According to HSE06, trigonal InAl5As3Sb3 (P3m1, No. 156) (-0.5% (11-20) biaxial strain) has a strain perpendicular to the (11-20) plane of 0.311 %. According to GW (G0W0 from HSE06), trigonal In2GaN3 (P-3m1, No. 164) has a theoretical bandgap energy of 1.53 eV.